{"formula": "Zr₄SeS₃", "sg": "No. 107", "xc": "r2SCAN meta-GGA", "E_f [eV atom⁻¹]": -1.6}